Cl on O's site in amorphous In-Ga oxide (In:Ga = 1:2), at an O site originally bonded to Ga at 1.79 Å, Ga at 1.83 Å
functional: HISS
remark: a learned potential made the glass; not checked against measurements; one site in one model
transition level below conduction band (+1/-1): 0.12 eV

gas-phase protolysis Pt(MeCp)(CH3)3 + HCl → Pt(MeCp)(CH3)2Cl + CH4
functional: r²SCAN-D4//ωB97X-D3(BJ)
remark: the same calculation in ωB97M-V missed its lab check on activation energies
transition-state enthalpy at 298 K (relative to the separated reactants, singlet path, step 1 of 2): 90.7 kJ/mol

bare Ru(0001) surface, reaction HfCl4 → HfCl3* + Cl* at a full inhibitor layer of trimethylamine (bound by NMe3 → C3H8N* + ½ H2; 3.2 per nm²), lateral cell area: 1.57 nm²
functional: rev-vdW-DF2//r²SCAN+rVV10
remark: not checked against measurements; the inhibitors move aside, over an unknown barrier
reaction energy (from the separated reactants to the adsorbed products): -1.57 eV

aqueous half-reaction [CrO3F]⁻ + 2 H2O + 3 H⁺ + 3 e⁻ ⇌ [CrF(OH)3(H2O)2]⁻
functional: ωB97M-V/C-PCM//B3LYP-D4 with no outer waters
remark: the same calculation in ωB97M-V/SMD missed its lab check
standard reduction potential vs SHE: 1.06 V

cubic BN, Sb_B, charge state +1, 1 unpaired electron, free-carrier scattering neglected
functional: r²SCAN + T-matrix and Boltzmann transport
remark: this method missed its lab check on dopants that give free carriers; the defect's scattering is probably a little low; leaves out scattering by the defect's spin or reorientation
lattice thermal conductivity at 300 K (1e17 defects/cm³): 808 W/(m K)
lattice thermal conductivity at 300 K (1e18 defects/cm³): 769 W/(m K)
lattice thermal conductivity at 300 K (1e19 defects/cm³): 607 W/(m K)
lattice thermal conductivity at 300 K (1e20 defects/cm³): 260 W/(m K)
lattice thermal conductivity at 300 K (1e21 defects/cm³): 65.3 W/(m K)

monoclinic HfO2 in P21/c, Cu_Hf, spin magnetic moments of 2 and 1 μB in charge states -1 and -2, respectively, metastable in charge state -1
functional: HISS
mass-weighted displacement ΔQ between the charge states (-1/-2): 3.63 amu^½ Å
largest displacement of an atom between the charge states (-1/-2): 0.18 Å

amorphous 3:1:2 indium-gallium-zinc oxide, O atom (bonded to 1 In, 1 Ga and 2 Zn; 3.94 Å from the defect) at an O vacancy holding one H (charge -1; as H on metal; the missing O was bonded to 4 In; nearest metals In at 1.9 Å, In at 2.0 Å, In at 2.3 Å, In at 2.3 Å and Ga at 3.5 Å)
functional: LAK on r²SCAN geometries
remark: such values missed their lab check; a learned potential made the glass; metals trap two of the electrons, and in HSE06 such forms are almost never as stable as charge +1
quadrupole coupling C_Q of ¹⁷O: -2.28 MHz

gas-phase dissociation InMe(NEtMe) → InMe + NEtMe
functional: CCSD(T)//ωB97X-D3(BJ)
remark: not checked against measurements
bond dissociation energy at 0 K: 1.09 eV

the gas-phase reaction SiH3OCH3 → SiH2OCH3 + H
functional: a collision-limit estimate on CCSD(T)//PBE0-D3(BJ) with Lindemann falloff
remark: not checked against measurements
log10 of an upper bound on the rate constant in s⁻¹ (300 °C, in 100 Pa of N2): -18.3

third transition state in the aqueous cleavage of the Si-O bond of Si(OSiH3)F2-OSiH3 (a cluster model of SiO2) by F⁻ with NH4⁺, 3 further explicit waters, etchant at 1 mol/L, its parts already together, associative path; at this point: 3 H transfers
functional: B3LYP-D4/C-PCM
Si-O distance (bond to the leaving group): 1.766 Å
magnitude of the imaginary frequency: 634 cm-1

an isolated pair of neutral B and Xe atoms, lowest electronic state found, positive if the Xe end is positive
functional: scalar-relativistic r²SCAN
dipole moment (0.15 Å apart): 3.24 D
dipole moment (0.2 Å apart): -2.84 D
dipole moment (0.25 Å apart): -2.82 D
dipole moment (0.3 Å apart): -3.25 D
dipole moment (0.35 Å apart): 3.12 D
dipole moment (0.4 Å apart): 2.78 D

non-crystalline Ga-Zn oxide of metal composition Ga:Zn = 5:1, H atom (neighbours Ga at 1.62 Å (which has 3 O), Ga at 1.95 Å (3 O); nearest O at 2.70 and 2.72 Å) at an O vacancy holding one H (charge 0; as H on metal; the missing O was bonded to 3 Ga; nearest metals Ga at 1.7 Å, Ga at 2.2 Å, Ga at 2.3 Å, Zn at 3.2 Å and Ga at 3.5 Å)
functional: HSE06 on r²SCAN geometries
remark: not checked against measurements; a learned potential made the glass; this form is never the stable one in HSE06
isotropic ¹H hyperfine coupling: 34.2 MHz
principal ¹H hyperfine value (smallest in size): 21.5 MHz
principal ¹H hyperfine value (middle in size): 22.1 MHz
principal ¹H hyperfine value (largest in size): 59.1 MHz

the gas-phase dissociation AgCl(NH3) → Ag(NH3) + Cl
functional: PBE0-D3(BJ)//ωB97X-D3(BJ)
remark: not checked against measurements
bond dissociation energy at 0 K: 4.12 eV

surface reaction MoO2Br_ads → MoOBr_ads + O_ads on single-crystal Mo(111)
functional: harmonic transition-state theory on r²SCAN+rVV10//rev-vdW-DF2
remark: the same calculation in rev-vdW-DF2 missed its lab check on barriers
log10 of the forward rate constant in s⁻¹ (200 °C): 2.8
log10 of the forward rate constant in s⁻¹ (300 °C): 4.6
log10 of the forward rate constant in s⁻¹ (400 °C): 5.9
log10 of the backward rate constant in s⁻¹ (300 °C, per site at unit coverages): 7.6

the gas-phase dissociative ionization e⁻ + SiCl(NH3) → SiCl + NH3⁺ + 2 e⁻
functional: ωB97M-V//ωB97X-D3(BJ)
remark: not checked against measurements
thermochemical threshold energy at 0 K: 10.95 eV

gas-phase reaction Mo(MeCp)(CO)(NO) + Si(OH)2(OSiH3)2 → MoH(OSi(OH)(OSiH3)2)(MeCp)(CO)(NO), second reactant: a molecular model of a geminal silanol; surface modeled: silica
functional: transition-state theory with Eckart tunneling on ωB97M-V//ωB97X-D3(BJ)
remark: not checked against measurements; overstated, as the saddle lies below the reactants
log10 of the rate constant in cm³ molecule⁻¹ s⁻¹ (100 °C, high-pressure limit): -14.0
log10 of the rate constant in cm³ molecule⁻¹ s⁻¹ (200 °C, high-pressure limit): -14.8
log10 of the rate constant in cm³ molecule⁻¹ s⁻¹ (300 °C, high-pressure limit): -15.2
log10 of the rate constant in cm³ molecule⁻¹ s⁻¹ (400 °C, high-pressure limit): -15.6